Task: estimate the r²SCAN result for Sc2Co3Cu [R-3m].
Answer: max. atomic moment 1.60 Bohr magnetons, magnetic polarization J 0.47 T, abs(P(EF)) 2 % and energy of the lowest non-ferromagnetic order relative to the ferromagnetic state 12 meV per magnetic atom

Task: estimate the r2SCAN+rVV10 result for 1T-PtSe2 [P-3m1].
Answer: interlayer slip barrier per unit area 4.14 meV/Å^2 and sliding barrier ΔE_slide (larger value if there are two inequivalent gaps) 4.14 meV/Å^2

Task: estimate the VASP (PBE, initial state) result for the NC–Si–S–Si–F surface dimer under +1.6% strain.
Answer: N 1s CLS -1.08 eV and Si 2p CLS (right atom) 0.74 eV

Q: What does r2SCAN+rVV10 give for the (001) facet of SnOBr2 [#12]?
A: The E_surf is 0.12 J/m².

Task: estimate the PBEsol rigid separation result for the TiN/1.9 nm HfO2/0.7 nm SiO2 gate stack with 3 N in the O layer and 4 Ga in the contact atomic layer.
Answer: work of separation per unit area 5.33 J/m²

Task: estimate the r²SCAN result for uranium iron boride (UFeB4) [#65].
Answer: V/N 9.6 Å^3/atom

Q: What does r²SCAN give for Ca2SiS4 [Fd-3m]?
A: The theoretical density is 2.50 g/cm³, the energy above the lowest-energy combination of other phases is 195 meV per atom and the E_coh is 4.53 eV atom⁻¹.

Task: estimate the r2SCAN+rVV10 result for Sc5Sn4O8F7 [#1].
Answer: V/N 14.6 Å^3/atom

Task: estimate the PBEsol result for a H(i) center in samarium copper silicide (SmCu2Si2) [#139] (remark: 4f moments left out).
Answer: single-atom hydrogen binding energy in the host -0.57 eV, V(host + one H atom) − V(host) 2.5 Å3 and net cell magnetic moment change ΔM for one added H atom 0.00 Bohr magnetons

Q: What does VASP (PBEsol) give for 4H-SiC, doped with 10^18.4 cm⁻³ Al, grown at 1600 °C with anion share 1?
A: The log10 p (cm^-3) is 17.75, the log₁₀ of the charge carried by compensating defects in e per cm³ is 12.4 and the supersaturation (μ − μ_sat) is -1.06 eV.

Task: estimate the DFT code (LDA) result for H in W with 1000 ppm vacancies at 500 °C.
Answer: migration energy Em 0.152 eV, binding energy Eb of the trap site 1.24 eV, log10 of the apparent Sieverts' law constant in mol/(m³ Pa^0.5) 0.754 and log₁₀ Φ (Φ in mol·m⁻¹·s⁻¹·Pa^−0.5) -12.85

Q: What does our DFT code (r2SCAN) give for CuGaO2, doped with 10^20.48 cm⁻³ Mg, grown at 1080 °C with anion share 0.75 and copper share 0.5?
A: The log10 p (cm^-3) is 20.07 and the log₁₀ of the charge carried by compensating defects in e per cm³ is 15.7.